First-principles data

| Crystal | Symmetry | System | Functional | Remark | Result | expt. |
|---|---|---|---|---|---|---|
| isolated Be⁰–Au⁰ atom pair | - | lowest electronic state found, relative to the separated-atom limit | scalar-relativistic ωB97M-V | not checked against measurements | interatomic potential energy U(r) at r = 0.15 Å 9144.9 eV; interatomic potential energy U(r) at r = 0.2 Å 5057.5 eV; interatomic potential energy U(r) at r = 0.25 Å 3109.6 eV; interatomic potential energy U(r) at r = 0.3 Å 2048.6 eV; interatomic potential energy U(r) at r = 0.35 Å 1399.2 eV; interatomic potential energy U(r) at r = 0.4 Å 979.2 eV | - |
| the gas-phase oxidative addition Ni(CO)3 + H2O → NiH(OH)(CO)3 | - | - | ωB97X-D3(BJ) | - | partial charge on the product's nickel atom (Hirshfeld scheme) 0.04 e | - |
| gas-phase dissociative ionization e⁻ + SeCl(NMe2) → SeCl + NMe2⁺ + 2 e⁻ | - | - | B2GP-PLYP-D3(BJ)//ωB97X-D3(BJ) | not checked against measurements; a ground state's spin is unsure; the ion is taken intact, though it has a lower isomer | thermochemical threshold at 0 K 11.17 eV | - |
| Al3Sc | Pm-3m | interstitial F, another low site, F next to 2 Al, 1.48 Å from the nearest ideal Al site | PBEsol on rescaled r²SCAN geometries | not checked against measurements | ΔE without ZPE vs. the lowest-energy r2SCAN site (F next to 3 Al and 1 Sc) 0.15 eV | - |
| Al₂Cu | I4/mcm, tetragonal | fluorine interstitial defect, HF and H₂ partial pressures of 1 bar each, compound formation neglected | r2SCAN meta-GGA | not checked against measurements; beyond the dilute limit, so only a formal value | base-10 logarithm of the solid solubility of fluorine at 100 °C in atoms per matrix atom 0.5; base-10 logarithm of the solid solubility of fluorine at 400 °C in atoms per matrix atom -1.9 | - |
| bond-breaking step IrF₆* → IrF₅* + F* on fluorine-precovered iridium (111), 9.7 F nm⁻² | - | surface cell area 1.03 nm² | harmonic transition-state theory on RPBE//rev-vdW-DF2 | may be too fast, as any rise to the separated fragments isn't counted | log10 of the forward rate constant in s⁻¹ at 200 °C 5.3; log10 of the forward rate constant in s⁻¹ at 300 °C 6.6; log10 of the forward rate constant in s⁻¹ at 400 °C 7.5; log10 of the reactive sticking coefficient at 300 °C, neglecting site blocking by the layer -5.5 | - |
| clean monoclinic ZrO₂(1̄11) surface | - | surface Zr atom (bonded to 6 O, and to N of the adsorbate; 0.9 Å below the adsorbate-free surface's top heavy atom; one of 2 alike) beside intact adsorbed HfCp(NMe2)3, coverage 0.75 × 10¹⁴ cm⁻² | r²SCAN on r²SCAN+rVV10 geometries | - | ground-state partial charge on Zr from Bader analysis 2.63 e; Bader charge on core-ionised Zr, counting the hole's positive charge 2.65 e; max–min spread in initial-state Zr 3d5/2 chemical shifts among like atoms 0.21 eV | - |
| fluorinated (1̄11) facet of m-HfO₂ carrying 18.3 F per nm² | - | one impact of a neutral 35 eV Ar atom, incident along the normal, aimed at a point 0.1 Å from the middle of the widest gap between the top atoms, on a line that passes 1.73 Å from F 1.0 Å above the top and 1.85 Å from F 0.3 Å above the top, slab at 0 K, at the moment of the greatest force on the projectile | r²SCAN molecular dynamics | one trajectory, not a mean | force on the bombarding species 84.8 eV/Å; distance between the projectile and the nearest Hf atom 1.53 angstrom; depth of the incident particle beneath the highest host atom (negative when above) -0.92 angstrom; projectile kinetic energy Ek 4.76 eV | - |
| polar orthorhombic Hf₀.₅Zr₀.₅O₂ (space group 29) with cation-site Sr at 3.12% and compensating O vacancies on 1.56% of the O sublattice | - | (111) layer biaxially strained by -3%, one Zr₁₆Hf₁₅SrO₆₃ quasirandom cell, no configurational averaging | DFT (PBEsol) | not checked against measurements | unit-cell parameter a 5.185 angstrom; cell length b 4.992 angstrom; lattice constant c 5.033 angstrom | - |
| GaN(0001) with an overlayer of HfO₂ | - | O atom (bonded to 4 Hf at 2.07 to 2.28 Å; 4.8 Å into the amorphous HfO2 from the interface at the Ga face (0001) of GaN) in a stack | HSE06 hybrid DFT | one small model of the interface | IAO atomic charge of oxygen in the electronic ground state -0.76 e | - |
| SiCl₂OCH(CH₃)₂ adsorbed on C49 TiSi₂(021) with Si termination (a < c < b setting) | - | - | rev-vdW-DF2 | this method missed its lab check | E_form relative to CH₄, H₂O, SiH₄, HCl and H₂ gases -1.49 eV | - |
| transition state of the gas-phase ligand exchange Ru(C2H5)Cp(CO)2 + BH3 → RuHCp(CO)2 + BH2CH2CH3 | - | on the singlet potential energy surface | ωB97X-D3(BJ) | - | r(Ru–C) for the bond being broken 2.70 angstrom; Ru–C Mayer BO (bond being broken) 0.21; r(B–H) for the bond being broken 1.24 angstrom; B–H Mayer BO (bond being broken) 0.92; r(Ru–H) for the bond being formed 2.64 angstrom; Mayer bond order (MBO) of the Ru–H bond being formed 0.05 | - |
| Mo (110), bare | - | reaction [C5H7O2]* + MoO2Br2 → Br* + [C5H7O2]MoO2Br* at a full inhibitor layer of acetylacetone (enol) (bound by Hacac → C5H7O2* + ½ H2; 3.3 per nm²), in-plane cell area 1.54 nm², pressure of the gas 10 Pa | transition-state theory on rev-vdW-DF2//r²SCAN+rVV10 | not checked against measurements; from a constrained structure, not a true saddle; the adsorbed precursor is ionized, so this holds only at about one per cell; the true top may be higher; with estimated vibrations | log10[k(400 °C)/s⁻¹] for the adsorbed precursor state reacting 1.8 | - |
| gas-phase reaction Si(CH3)3(NHSi(CH3)3) + HOSiH2OSiH2OH → Si(CH3)3(OSiH2OSiH2OH) + Si(CH3)3(NH2) | - | second reactant: a molecular model of a pair of neighbouring silanols; surface modeled: silica | ωB97M-V//ωB97X-D3(BJ) | not checked against measurements; a proton relay through the neighboring OH wasn't searched, and can be far lower | singlet TS enthalpy relative to isolated reactants (T = 298 K) 49.6 kJ/mol | - |
| near-interface oxygen vacancy in a-Al₂O₃/a-InGa₃Zn₂O₈ | - | 1.7 Å into the amorphous InGa3Zn2O8 from interface 2, total charge +1, reaction: H in the O vacancy → the vacancy + H on a nearby anion | r²SCAN + harmonic transition-state theory | one path at one site in one model; an end point may not be fully relaxed; only H's modes are counted; no tunnelling; not checked against measurements | ratio of forward rate constants for H and D, kf(H)/kf(D), at 125 °C 1.8; ratio of forward rate constants for H and D, kf(H)/kf(D), at 400 °C 1.5 | - |
| H_i in a-In-Ga-Zn-O (In:Ga:Zn = 4:1:1) | - | EF at the CBM, referenced to ½H₂ | DD-PBE0 | a learned potential made the glass; not checked against measurements; some of its traps are shallow in r2SCAN, and may ionise in a larger cell | site-to-site standard deviation of the formation energy in charge state -1 0.40 eV | - |
| β-MoCl₃ | - | - | optB88-vdW//rev-vdW-DF2 | not checked against measurements; open d shells are described poorly without a U | formation enthalpy -1.15 eV atom⁻¹ | MoCl3 (phase not stated): formation enthalpy -403.3 kJ/mol, or -1.045 eV/atom |
| α-quartz SiO₂(0001) with a geminal silanol density of 9.7 nm⁻² | - | etch step (*O)2Si(OH)2 + H3PO4(g) → (*O)Si(OH)2(OPO(OH)2) + *OH (H3PO4 breaking the Si-O back bond), 1.44 nm² surface cell | r²SCAN+rVV10 | - | highest occupied level of the slab relative to the vacuum level before reaction -8.38 eV; energy of the lowest unoccupied state of the initial slab, referenced to vacuum -1.92 eV; difference in outward supercell dipole between the transition state and the starting surface (TS minus surface) 0.53 e Å | - |
| gas-phase dissociative electron attachment e⁻ + SiMeI → SiI + CH3⁻ | - | - | B2GP-PLYP-D3(BJ)//ωB97X-D3(BJ) | not checked against measurements | thermochemical threshold at 0 K 2.99 eV | - |
| interstitial Pt inside the layer in free-standing monolayer 1T-PtSe2 | - | - | rev-vdW-DF2 | the same atoms are lower as another defect; such values missed their lab check | (+/0) thermodynamic transition level above the valence band edge 0.12 eV; donor ionization energy (+/0) 1.18 eV; (+1/0) charge transition level relative to the vacuum level -5.74 eV; acceptor ionization energy (0/−) 1.37 eV; (0/−) thermodynamic transition level below the conduction band edge -0.07 eV; (0/-1) charge transition level relative to the vacuum level -4.49 eV | - |
| α-Ga₂O₃ | - | fluorine atom occupying an oxygen lattice site, q = +1, defect density 1×10²⁰ cm⁻³, without phonon-carrier scattering | PBEsol (partly with r²SCAN force constants) + T-matrix and Boltzmann transport | the same calculation in r2SCAN missed its lab check on dopants that give free carriers | mean rate of pure mass-difference scattering of phonons by defects at 1.5 THz 0.00045 ns⁻¹; mean rate of pure mass-difference scattering of phonons by defects at 2 THz 0.0014 ns⁻¹; mean rate of pure mass-difference scattering of phonons by defects at 3 THz 0.0063 ns⁻¹; mean rate of pure mass-difference scattering of phonons by defects at 4 THz 0.012 ns⁻¹; mean rate of pure mass-difference scattering of phonons by defects at 6 THz 0.011 ns⁻¹; mean rate of pure mass-difference scattering of phonons by defects at 8 THz 1.8 ns⁻¹ | - |
| 4H-SiC | P6₃mc, hexagonal | hydrogen interstitial defect paired with a vacant silicon site, 4H polytype, charge -1, spin 1, on the hexagonal site of Si, about C3v symmetry, nucleus: C with 1 H at 1.10 Å and 3 Si at 1.86 Å, 3.31 Å from the atom with the most spin | HSE06 hybrid DFT | - | smallest-magnitude principal value of the ¹³C hyperfine tensor -5.74 MHz; A(¹³C) principal value (second largest in magnitude) -5.74 MHz; ¹³C hyperfine tensor eigenvalue with the largest absolute value -6.05 MHz; core spin-polarisation contribution to the ¹³C Fermi contact term -0.50 MHz | - |
| gaseous AlEt3 | - | name: triethylaluminium | ωB97M-V without VV10//ωB97X-D3(BJ) | not checked against measurements | isotropic static electronic polarizability 15.2 Å^3 | - |
| loss of one H atom from adsorbed CH₃CH(CH₂)NC(CH₃)NCH(CH₃)CH₃ to the Co/Si-terminated CoSi(100) surface, leaving CH₃CH(CH₃)NC(CH₃)NC(CH₂)CH₃* and H* | - | - | harmonic transition-state theory on r²SCAN+rVV10//rev-vdW-DF2 | the same calculation in rev-vdW-DF2 missed its lab check on barriers; the barrier may be too low, as DFT didn't follow the whole path; the slab's lower magnetic state isn't used | log10 of the forward rate constant in s⁻¹ at 200 °C 5.7; log10 of the forward rate constant in s⁻¹ at 300 °C 7.0; log10 of the forward rate constant in s⁻¹ at 400 °C 7.9; log10 of the backward rate constant in site⁻¹ s⁻¹ at 300 °C and unit coverages 5.1 | - |